Calculations on a Cl atom (bonded to Ti of the surface) of the adsorbed product of the step HfCl4 → HfCl3* + Cl* on TiN(100) (clean surface) (coverage 0.86 per nm²) with r2SCAN on r2SCAN+rVV10 geometries (remark: the program warned about the relaxation's electronic state; the product may have lower forms) yield a ground-state partial charge on Cl from Bader analysis of -0.70 e, a Bader charge on core-ionised Cl, counting the hole's positive charge of -0.01 e and an adsorbate's uptake of Bader electrons in response to core ionisation (overstates the charge transfer) of 0.49.

With GGA-PBEsol, we obtain for a periodic (101) heterostructure of rutile-structured TiO2 and GeO2 (1 and 1 cation planes in turn, stress-free, space group P21/c, the ideal rutile cell's axes, single domain at 0 K and fixed strain) (remark: the same calculation in r2SCAN+rVV10 missed its lab check; a very soft mode makes the permittivity uncertain normal to the layers; undoped rutile TiO2 comes out much too soft) an average static dielectric constant of 580, an out-of-plane static dielectric constant of 111, an a-axis static dielectric constant of 810, a b-axis static dielectric constant of 830 and a zero-frequency relative permittivity for E ∥ c of 102.

Calculations on the reaction O-H* + hexyne → O-(hexyne·H)* (hexyne = 3-hexyne) on OH-terminated wz-CoO(0001), 5.7 bridge-bonded OH per nm², a model for cobalt's native oxide (1.40 nm² cell) with optB88-vdW//r2SCAN+rVV10 (remark: r2SCAN+rVV10 missed its lab check on barriers; a lower path may exist; this method nearly closes the oxide's gap) yield an E_a from the adsorbed state of 0.45 eV and an energy of the transition state with respect to the separated reactants of -0.30 eV.

Calculations on a free-standing wire, 0.8 nm across and running along [100], of Mo2 N1 (I4_1/amd) (18 atoms per repeat, as Mo12N6) with r²SCAN (remark: partly reconstructed from the ideal cut) yield a N(E_F) of 0.495 states/(eV atom).

With PBE0-D3(BJ)/SMD//B3LYP-D4, we obtain for OH⁻ attack on a Ge(OH)3-SnH3 cluster representing GeSn with Ge–Sn bond rupture in aqueous medium (3 further explicit waters, etchant at 1 mol/L, associative path) (remark: this method missed its lab check; the change with temperature is unreliable) a log10 of the per-bond transition state theory rate in s⁻¹ at 80 °C in 1 M etchant of 0.6.

Calculations on initially bare m-HfO2(-111) at an oxygen replacement density of 5.3 nm⁻², with 2 Br taking the place of each O (1.31 nm² cell) with HSE06//r2SCAN+rVV10 (remark: a rebuilt layer, which a real surface needn't reach) yield a valence band edge of the slab, referenced to the vacuum level of -7.80 eV and a CBM of the slab vs. vacuum of -3.88 eV.

With PBEsol ΔSCF on HSE06 geometries, we obtain for an O atom (bonded to 3 Hf at 2.09 to 2.11 Å; 2.2 Å into the amorphous HfO2 from the interface) in a stack of amorphous HfO2 film on amorphous InGaZnO4 (remark: atoms' shifts narrowly missed their lab check; one small model of the interface; the band offset between the layers probably has the wrong sign) an O 1s BE shift (reference: mean peak position inside the amorphous InGaZnO4 film) of -0.76 eV, an O 1s binding-energy shift in the initial-state approximation, referenced to the mean line inside the amorphous InGaZnO4 layer of -0.89 eV and an O 1s final-state shift vs. the mean BE inside the a-InGaZnO4 layer of 0.13 eV.

Calculations on the gas-phase dissociation Hnacnac⁺ → nacnac⁺ (rearranged) + H (parent molecule: N,N'-dimethyl-2,4-pentanediimine (enamine), nacnac: the neutral radical of the N,N'-dimethyl-2,4-pentanediiminato ligand) with ωB97M-V//ωB97X-D3(BJ) (remark: not checked against measurements) yield a ΔE_diss(0 K) of 1.41 eV.

Calculations on N substituting for O in α-NbO2 (I4_1/a) (on the 16f site with 3 Nb neighbours at a mean 2.08 Å) with HSE (remark: this charge state isn't settled) yield a nearest-neighbour N–Nb distance, charge state +1 of 1.86 Å, a displacement of N from the lattice site in charge state +1 of 0.03 Å, a nearest-neighbour N–Nb distance, charge state 0 of 1.90 Å, a displacement of N from the lattice site in charge state 0 of 0.19 Å, a nearest-neighbour N–Nb distance, charge state -1 of 1.86 Å and a displacement of N from the lattice site in charge state -1 of 0.05 Å.

Calculations on the gas-phase reaction AlH3(NEtMe2) → AlH3 + NEtMe2 with PBE0-D3(BJ) (remark: this method missed its lab check) yield a BDE_298 of 134.5 kJ mol⁻¹ and a reaction entropy at 298 K and 1 bar of 154 J/(mol K).

Calculations on the reaction Ta(CH3O)5(g) + Si2Cl6(g) → TaSi2(s) + 5 CO(g) + 9/2 H2(g) + 6 HCl(g) with r2SCAN+rVV10//rev-vdW-DF2 (remark: this method missed its lab check, putting depositions too far uphill) yield a ΔE_rxn (electronic) of 16.05 eV, a Gibbs free energy of reaction at 200 °C and 1 bar partial pressure of each gas of 5.60 eV, a Gibbs free energy of reaction at 300 °C and 1 bar partial pressure of each gas of 3.81 eV and a Gibbs free energy of reaction at 400 °C and 1 bar partial pressure of each gas of 2.02 eV.

With PW6B95-D3(BJ)//ωB97X-D3(BJ), we obtain for the gas-phase formation of BCl2NHNH2 and HCl from BCl3 and N2H4 by protonolysis (remark: the same calculation in ωB97M-V missed its lab check on activation energies) a ΔH‡(298 K) relative to separated reactants on the singlet surface of 5.8 kJ mol⁻¹.